crystal, space group, theory, result
HfCuGaGe, P4/nmm, r²SCAN, calculated band gap with SOC 0.00 eV
YAgAuSi2, "I-4m2, tetragonal", r²SCAN, reflectance trough wavelength 610 nm; R at the reflectance dip 45 %